At the r²SCAN level, a (100)-oriented film of MgLa2P2 (about 12 Å thick (on the ordered crystal's own axes), with Y for the outermost La) shows a DOS within ~0.2 eV of EF of 0.504 states/eV per atom.